Computed values

Compound	Symmetry	Functional	Magnetic moment per atom [μB/atom]
RuC₄O₄F₆	P1̄, No. 2	r2SCAN+rVV10	0.07
Zr₂Fe₁₂P₇	P6̄, No. 174	DFT-r2SCAN	0.00